Crystal; Case; Theory; Remark; Result
α-alumina; Re atom occupying an Al lattice site (Re_Al), charge +1, spin 3/2, about C3 symmetry, nucleus: Al with 6 O at 1.84 to 1.99 Å, 3.56 Å from the atom with the most spin, mean of 3 alike; r2SCAN on HSE06 geometries; -; "²⁷Al quadrupolar coupling constant 2.66 MHz; net unpaired spin inside the atomic Voronoi polyhedron 0.005 electrons"
aluminum nitride; Zr-vacancy pair (Zr_Al–v_Al), charge -1, spin 1/2, about C1 symmetry, nucleus: Al with 4 N at 1.87 to 1.89 Å, 1.87 Å from the atom with the most spin; r2SCAN on HSE06 geometries; the sign means little, as η is near 1; ²⁷Al quadrupolar coupling constant -3.24 MHz